DFT results

compound	symmetry	system	method	longitudinal speed of sound in a polycrystal [km/s]	transverse speed of sound in a polycrystal [km/s]	elastic Debye temperature [K]	lab value
Ba1 S3	P-421m, No. 113	-2% biaxial strain in the (110) plane	DFT (PBEsol)	4.526	2.616	303.8	-
Ag1 Al1 Cu1	F-43m, No. 216	-	PET-OMAD-S (machine-learned potential)	3.992	1.145	152.6	-
C3 Si2 Ti1	I-4m2, No. 119	+1% biaxial strain in the (001) plane	DFT (PBEsol)	9.438	4.994	740.3	-
zinc-blende GaAs	F-43m, No. 216	at 4 GPa	PET-OMAD-S (machine-learned potential)	4.908	2.629	314.3	GaAs (F-43m) at ambient pressure: longitudinal speed of sound = 5150 m/s, transverse speed of sound = 3.35 km/s (single crystal, 300 K, piezoelectrically active shear mode); GaAs (zincblende, F-43m) at ambient pressure: Debye temperature = 340 K
ordered In0.75Ga0.25Sb	P-43m, No. 215	-	DFT (LDA)	3.729	2.025	212.5	-
L12 Pt3Pb	Pm-3m	-	PET-OMAD-S (machine-learned potential)	3.567	1.549	203.2	-
AlSb	F-43m	+1.5% biaxial strain in the (001) plane	DFT (PBEsol)	4.611	2.631	281.5	unstrained AlSb (F-43m): longitudinal speed of sound = 4.85 km/s (298 K), transverse speed of sound = 2.84 km/s; unstrained AlSb (zincblende, F-43m): Debye temperature = 295.4 K (from elastic constants, referred to 0 K)
CaF2	Fm-3m	at 8 GPa	PET-OMAD-S (machine-learned potential)	7.249	3.798	548.4	CaF2 (Fm-3m) at ambient pressure: Debye temperature = 474 K (representative value); CaF2 (fluorite, Fm-3m) at ambient pressure: longitudinal speed of sound = 6.667 km/s (298 K, Hill average of single-crystal constants, pulse ultrasonic), transverse speed of sound = 3.665 km/s (295.5 K, Hill average of single-crystal constants, pulse ultrasonic)